Computed values

Compound; Symmetry; System; Theory; κ_lat along the highest-conductivity axis (T = 300 K, r2SCAN+rVV10) [W/(m·K)]; Directionally averaged lattice thermal conductivity κ_l at 300 K for a monoisotopic composition (Peierls–Boltzmann equation, r2SCAN) [W/(m·K)]; Four-phonon contribution to the total scattering rate of heat-carrying phonons at 300 K (BTE, r2SCAN) [%]; Λ at κ_cum/κ_L = 0.5 (r2SCAN phonon BTE, 300 K) [nm]; BTE-calculated LTC along the a axis at 300 K using r2SCAN [W/(m·K)]; κ_L along b at 300 K (r2SCAN, phonon BTE) [W/(m·K)]
tungsten sulfoselenide (WSeS); P-6m2, hexagonal; temperature: 300; r2SCAN+rVV10; 108.4; 89.07; 4.0; 284.7; 108.37; 108.37